Simulation summary

We ran DFT-r2SCAN on the Mössbauer signal from 193Ir nuclei in orthorhombic IrGa3 [No. 63] and found that its Ir quadrupole splitting is 3.33 mm/s, its zz component of the Ir electric-field-gradient tensor in its principal axis system is 20.4 ×10²¹ V/m² and its iridium electric field gradient (EFG) asymmetry parameter is 0.59.
We ran DD-RSH-CAM on interstitial N in cubic antiperovskite Sr3BiN and found that its transition level ε(+1/0) measured from the VBM is 0.71 eV, its transition level ε(+1/0) measured down from the CBM is 0.25 eV, its transition level ε(0/-1) measured from the VBM is 0.88 eV and its transition level ε(0/-1) measured down from the CBM is 0.08 eV.